First-principles data

With DD-PBE0 on HSE06 geometries, we obtain for a defect pair of C replacing N and Zr replacing Al in aluminum nitride AlN (charge +1, spin 1/2, about C3v symmetry, nucleus: N with 4 Al at 1.90 to 1.96 Å, 5.08 Å from the atom with the most spin) a ¹⁴N Fermi contact hyperfine constant of 0.96 MHz, a ¹⁴N anisotropic hyperfine constant b (A∥ = a + 2b) of 0.60 MHz, a ¹⁴N nuclear quadrupole coupling constant of 0.55 MHz and a site spin magnetisation (Voronoi-cell integration) of 0.011 electrons.